DFT results

crystal & space group & method & density of states N(E) averaged over approximately EF ± 0.2 eV [states/eV per atom] & average Fermi velocity [10⁵ m/s] \\
\hline
orthorhombic TiV2Mn & #71 & DFT (PBEsol) & 1.036 & 3.056 \\